{"compound": "film of NaCl-type holmium nitride (100) on tetragonal tin dioxide (100)", "method": "r²SCAN+rVV10", "work of separation [J m-2]": 0.971, "minimum atom–atom distance between film and substrate [angstrom]": 2.41, "interface dipole [eV]": -2.21}